Simulation summary

- monoclinic MoWSe2Te2 in Cm, freestanding sheet, 2L: optB88-vdW electron affinity 3.89 eV
- monoclinic W2Ca2N5 (001) in C2/m, thickness t = 11.4 Å: r2SCAN work function 2.69 eV
- monoclinic Sn4MoS10 in C2/m, freestanding sheet, thickness 1 layer: HISS largest spin moment on one atom 1.550 μB
- Mg2Ga2Al3 in C2/m, (100) surface, 14.2 Å film: r2SCAN mean distance to the nearest neighbour 2.651 Å, distance between the film's outermost nuclei 12.57 Å, shortest distance between two atoms 2.488 Å
- monoclinic Ba2SbSnP in P2_1/m: HSE06 calculated smallest direct gap 0.890 eV
- orthorhombic GaIn4Te5 (010) in Immm, thickness t = 12.3 Å: HSE12s calculated band gap 0.00 eV
- cubic Sc3ZrN4 in Pm-3m, neutral vacant Sc site (Va_Sc), supercell of 32 atoms: PBEsol density of states within about 0.4 eV of the Fermi level 0.088 states/eV per atom
- Ta3Rh in Pm-3n: r2SCAN calculated band gap 0.00 eV; vs experimental value: band gap = 0 eV (A15, a metal, no gap)
- tetragonal Rh2Cr (001) in I4_1/amd, thickness t = 5.6 Å: r2SCAN (remark: doubtful) work function 4.57 eV
- hexagonal IrLa in P6_3/mmc: r2SCAN+SOC volume 25.1 Å³ per atom
- tetragonal TiZr4N5 in I4/m, neutral vacant Zr site (Va_Zr), 30-atom supercell, referenced to the pure elements: BEEF-vdW (remark: doubtful: it includes the strain energy of another functional's geometry) formation energy 2.38 eV
- NbReS2Te2 in Imm2: PBEsol lowest optical phonon at the zone centre (negative if imaginary) 75.75 cm⁻¹